A neutral niobium-site vacancy in Mo3Nb (#123) (32-atom cell) was studied in r2SCAN+SOC, where its electronic DOS in a window of about ±0.4 eV centered on the Fermi energy equals 0.651 states/eV per atom.

Selenium at the tellurium position in RuTe2Zr6 (#157) (1 in 6) was studied in HSE06, where its electronic DOS in a window of about ±0.4 eV centered on the Fermi energy equals 0.540 states/eV per atom.

Within PBEsol, Pb2CdSnTe4 (P4/mmm) (remark: doubtful) is found to have an electronic DOS in a window of about ±0.4 eV centered on the Fermi energy of 0.180 states/eV per atom.

Within r2SCAN-L, HfZr3Ir4Ni4 (Cm) is found to have an electronic DOS in a window of about ±0.4 eV centered on the Fermi energy of 0.752 states/eV per atom.

α′-Ag3In (Pm-3m) was studied in PBEsol+SOC, where its electronic DOS in a window of about ±0.4 eV centered on the Fermi energy equals 0.313 states/eV per atom.

Within PBEsol, CdSn3Te4 (Pm-3m) (remark: doubtful) is found to have an electronic DOS in a window of about ±0.4 eV centered on the Fermi energy of 0.187 states/eV per atom.

Silver at the platinum position in La4Pt (#87) (1 in 5) was studied in PBEsol, where its electronic DOS in a window of about ±0.4 eV centered on the Fermi energy equals 1.290 states/eV per atom.

Within HSE06, a neutral copper-site vacancy (site 2 of 2) in Au2Cu (#189) (27-atom cell) is found to have an electronic DOS in a window of about ±0.4 eV centered on the Fermi energy of 0.250 states/eV per atom.

Po4S5O3 (P-43m) was studied in LDA, where its electronic DOS in a window of about ±0.4 eV centered on the Fermi energy equals 0.203 states/eV per atom and its highest zone-center phonon frequency of the computed cell equals 313.4 1/cm.

Within LDA, nickel at the iron position in Al2CoFe (#141) (25% Ni) is found to have an electronic DOS in a window of about ±0.4 eV centered on the Fermi energy of 0.702 states/eV per atom, a total magnetization of the cell of 0.000 Bohr magnetons and a highest spin moment of any atom of 0.000 Bohr magnetons.

A neutral titanium-site vacancy (3-fold site) in N2Ti4Zn (#63) (42-atom cell) was studied in r2SCAN, where its electronic DOS in a window of about ±0.4 eV centered on the Fermi energy equals 0.476 states/eV per atom.

Within LDA, HfNiSi3W (#6) is found to have an electronic DOS in a window of about ±0.4 eV centered on the Fermi energy of 0.445 states/eV per atom.